First-principles data

TaHg2 (Cmmm, No. 65); DFT-PBEsol; mass per unit volume 16.63 g/cm3; average nearest-neighbor distance ⟨d_NN⟩ 2.878 angstrom; cell length a 3.861 angstrom; unit-cell edge length b 13.31 angstrom; unit-cell edge length c 4.522 angstrom; mean distance d_avg of the 12 nearest atoms from the Hg site 3.037 angstrom
HfCo2Cu (P3m1, No. 156); DFT-PBEsol; mass per unit volume 11.19 g/cm3; average nearest-neighbor distance ⟨d_NN⟩ 2.493 angstrom; cell length a 2.696 angstrom; unit-cell edge length c 8.485 angstrom; mean distance d_avg of the 12 nearest atoms from the Hf site 2.758 angstrom
CsAgCl2 (P-3m1); DFT-r2SCAN; mass per unit volume 4.371 g/cm3; average nearest-neighbor distance ⟨d_NN⟩ 2.979 angstrom; cell length a 4.244 angstrom; unit-cell edge length c 7.589 angstrom; mean distance d_avg of the 8 nearest atoms from the Cs site 3.504 angstrom
Zr2CSi (Pmmn, No. 59); DFT-PBE; mass per unit volume 5.678 g/cm3; average nearest-neighbor distance ⟨d_NN⟩ 2.379 angstrom; cell length a 3.309 angstrom; unit-cell edge length b 5.161 angstrom; unit-cell edge length c 7.622 angstrom; mean distance d_avg of the 2 nearest atoms from the Zr site 2.303 angstrom
KZn2 (Fd-3m, No. 227); DFT-r2SCAN; mass per unit volume 4.000 g/cm3; average nearest-neighbor distance ⟨d_NN⟩ 3.089 angstrom; cell length a 8.262 angstrom; mean distance d_avg of the 6 nearest atoms from the Zn site 2.921 angstrom
Sr2PbNbO6 (P4mm); DFT-r2SCAN; mass per unit volume 6.201 g/cm3; average nearest-neighbor distance ⟨d_NN⟩ 2.147 angstrom; cell length a 4.093 angstrom; unit-cell edge length c 9.133 angstrom; smallest separation between any lead atom and another atom 2.145 angstrom
Ti2Pb3C3Sn2 (P3m1, No. 156); DFT-PBEsol; mass per unit volume 8.073 g/cm3; average nearest-neighbor distance ⟨d_NN⟩ 2.324 angstrom; cell length a 3.488 angstrom; unit-cell edge length c 19.35 angstrom; mean first-shell distance at the Pb site 2.240 angstrom
Ir2ZnGa2 (I4/mmm, No. 139); DFT-PBE; mass per unit volume 12.24 g/cm3; average nearest-neighbor distance ⟨d_NN⟩ 2.599 angstrom; cell length a 3.565 angstrom; unit-cell edge length c 12.57 angstrom; mean distance d_avg of the 8 nearest atoms from the Ga site 2.538 angstrom
SiIn (Fm-3m, No. 225); DFT-PBEsol; mass per unit volume 5.573 g/cm3; average nearest-neighbor distance ⟨d_NN⟩ 2.772 angstrom; cell length a 5.543 angstrom; smallest separation between any indium atom and another atom 2.772 angstrom
SnGeO4 (I-4, No. 82); DFT-PBE; mass per unit volume 3.611 g/cm3; average nearest-neighbor distance ⟨d_NN⟩ 1.804 angstrom; cell length a 5.470 angstrom; unit-cell edge length c 7.850 angstrom; mean distance d_avg of the 4 nearest atoms from the Ge site 1.770 angstrom
Sc2PbSnO6 (P4/mmm); DFT-PBE; mass per unit volume 6.184 g/cm3; average nearest-neighbor distance ⟨d_NN⟩ 2.198 angstrom; cell length a 4.094 angstrom; unit-cell edge length c 8.198 angstrom; mean distance d_avg of the 12 nearest atoms from the Sn site 2.776 angstrom
YNbO4 (Cmmm, No. 65); DFT-PBEsol; mass per unit volume 5.203 g/cm3; average nearest-neighbor distance ⟨d_NN⟩ 2.017 angstrom; cell length a 6.889 angstrom; unit-cell edge length b 7.087 angstrom; unit-cell edge length c 3.214 angstrom; mean distance d_avg of the 6 nearest atoms from the Y site 2.229 angstrom [expt.: YNbO4 (C2/c): density = 5.52 g/cm³]